First-principles data

Within WC+SOC, the (001) body-centered tetragonal In surface (6.8 Å film) (remark: doubtful: the k-mesh, or the interpolation on it, may be too coarse) is found to have a mean density of states in a window of roughly ±0.2 eV centred on E_F of 0.437 states/eV per atom.
the (0001) Ti3Se4 surface in P63/m, #176 (3.6 Å film) was studied in LDA, where its mean density of states in a window of roughly ±0.2 eV centred on E_F equals 0.878 states/eV per atom.
Within PBEsol, the (100) surface of CaCo2P2 in I4/mmm (7.6 Å film) is found to have a mean density of states in a window of roughly ±0.2 eV centred on E_F of 0.529 states/eV per atom and a largest local spin magnetic moment μ_spin of 0.000 μ_B.
Within r²SCAN+D3(BJ)-ATM, TiVO4 in Cmmm, #65 is found to have a mean density of states in a window of roughly ±0.2 eV centred on E_F of 0.440 states/eV per atom, a spin polarization ratio near the Fermi energy of 100 % and a largest local spin magnetic moment μ_spin of 0.797 μ_B.